First-principles data

[DFT-r2SCAN] In4AlN5 (Cm), neutral nitrogen-site vacancy (site 5 of 5), 30-atom cell, from the pure elements: defect formation energy = 2.50 eV
[DFT (LDA)] Ge7SiC4 (P3m1), neutral carbon-site vacancy (site 1 of 4), 36-atom cell, from the pure elements (remark: doubtful: it includes the strain energy of another functional's geometry): defect formation energy = -3.12 eV
[DFT-HSE06] La9ScSn2 (P4/mmm), neutral lanthanum-site vacancy (site 4 of 4), 24-atom cell, from the pure elements (remark: doubtful: it includes the strain energy of another functional's geometry): defect formation energy = 0.93 eV
[optB88-vdW] La2Ir3NiP4 (P-4m2), neutral lanthanum-site vacancy, 40-atom cell, from the pure elements (remark: doubtful: it includes the strain energy of another functional's geometry): defect formation energy = 4.78 eV